Ti$_6$CoCu$_5$ in Cmm2; GGA-PBEsol; near-Fermi-level density of states (DOS, window half-width ≈ 0.4 eV): 0.758 states/eV per atom; arithmetic mean of the Voigt and Reuss shear moduli: 66.43 GPa; E$_{Hill}$: 173.6 GPa; ν$_H$: 0.306; longitudinal acoustic velocity (polycrystalline average): 5.947 km/s; shear sound speed (polycrystalline): 3.141 km/s
Ti3B2 in P4/mbm, Zr substituting for Ti (12-fold site), 1 in 18; r²SCAN; near-Fermi-level density of states (DOS, window half-width ≈ 0.4 eV): 0.905 states/eV per atom
GaP in P4$_2$/mnm; PBEsol+D3 (remark: doubtful: it includes the strain energy of another functional's geometry); formation energy from the elements: -0.29 eV/atom [expt.: GaP (zincblende, F-43m): formation enthalpy -102.5 kJ/mol (300 K)]
Na$_3$CoO$_2$ (100) in P4$_2$/mnm, film thickness 13.9 Å; HSE; maximum site-projected spin moment: 1.874 μ_B
Y$_2$Pd$_6$B in Fm$\bar{3}$m; r²SCAN; lattice parameter along the a axis: 8.353 Å
Ir$_3$Ni (11$\bar{2}$0) in P$\bar{6}$m2, film thickness 6.7 Å; HSE; near-Fermi-level density of states (DOS, window half-width ≈ 0.2 eV): 0.908 states/eV per atom
NbCo$_4$Al$_5$ (110) in P4/mmm, film thickness 6.0 Å; GGA-PBEsol; specific surface energy: 2.38 J/m²
Rh$_5$Pt$_2$ in I4/mmm; GGA-PBEsol; atomic volume: 13.9 A^3/atom
ZrRu2Si2 in I4/mmm; vdW-DF2 (remark: doubtful: it includes the strain energy of another functional's geometry); formation energy from the elements: -0.51 eV/atom
BaCuGa$_3$ (100) in I4mm, film thickness 8.8 Å; GGA-PBEsol; specific surface energy: 0.90 J/m²
Sc$_3$SeS$_2$ in C2/m; GGA-PBEsol; near-Fermi-level density of states (DOS, window half-width ≈ 0.4 eV): 0.538 states/eV per atom
Te2O3F2 in P-1, sheet, 2 layers; HISS+SOC; electron affinity χ: 3.14 eV
Nb3IrPt2 in P4/mmm, (101) surface, 8.2 Å film; BLYP; electron work function: 3.89 eV
Hg$_3$SeTe$_2$ in P3m1, antimony-on-tellurium substitution (site 3 of 4), 1 of 16 replaced; r²SCAN; energy of substitution: 0.92 eV
MgGa$_5$ (110) in C2/m, film thickness 3.7 Å; r²SCAN (remark: doubtful: it includes the strain energy of another functional's geometry); specific surface energy: 0.68 J/m²
YAlCO in P6$_3$mc, silicon-on-carbon substitution, 1 of 8 replaced; DFT-LDA; computed largest energy gap near the Fermi level: 0.629 eV; computed energy of the lowest unoccupied state relative to the highest occupied state: 0.629 eV